Li4MgS3 [P-43m]; hybrid DFT (HSE06); computed direct band gap 2.15 eV
MoRb₂Se₄ [Pnma]; hybrid DFT (HSE06); computed direct band gap 1.57 eV
ZnCs₃H₅ [I4/mcm]; DFT (r2SCAN); computed band gap 3.13 eV
CaLiC₂N [Cm]; DFT (PBEsol); density ρ 2.25 g/cm3
RhAlTe [P3̄m1], nonmagnetic calculation; r2SCAN+rVV10; atomic volume 22.5 Å3/atom
ZrYSb [I4/mmm]; DFT (r2SCAN); shear modulus 45 GPa; Young's modulus (Y) 114 GPa
Ru₂CsO₅F [I4₁md]; DFT (r2SCAN); density ρ 5.41 g/cm3; formation energy with respect to competing phases -31 meV per atom; E_coh per atom 4.63 eV atom⁻¹
Bi2O2S [P-3m1]; r2SCAN+rVV10; computed band gap 1.92 eV
CsKAu2 [Fm-3m]; r2SCAN+rVV10; shear modulus 8 GPa; Young's modulus (Y) 20 GPa
CoMn₂O₆H [Pmn2₁]; r2SCAN+rVV10; density ρ 5.41 g/cm3; formation energy with respect to competing phases 36 meV per atom; E_coh per atom 4.86 eV atom⁻¹
NiMgY [Cmcm]; DFT (r2SCAN); magnetic moment per atom 0.00 μ_B/atom
HgRb₃Cl₅ [Fm3̄m]; r2SCAN+rVV10; shear modulus 3 GPa; Young's modulus (Y) 8 GPa